DFT results

Crystal	Symmetry	Case	Functional	Computed band gap [eV]
hexagonal Nb₂SSe₃	#187	+0.5% equibiaxial strain in (0001)	r²SCAN	0.00
tetragonal BaZnPF	#129	-	GW (G0W0 from PBEsol)	1.19
Fe2AsBr	P-6m2	-	r²SCAN+rVV10	0.00
GeSb2Te4	-	sheet	PBE	0.44